First-principles data

Crystal & Symmetry & System & Theory & Result \\
\hline
In4GaSb5 & Imm2 & -1.2% biaxial strain in the (001) plane & DFT (PBEsol) & lowest optical phonon at the zone centre (negative if imaginary) 33.63 cm⁻¹ \\
LiScTe2 & P-3m1 & - & MACE-MPA-0 (machine-learned potential) & energy of formation -1.22 eV/atom \\
In2SSe2 & C2/m & - & DD-RSH-CAM & calculated smallest direct gap 1.500 eV \\
In2SiSTe2 & P3m1 & - & SevenNet-0 (machine-learned potential) & volume 27.6 Å³/atom \\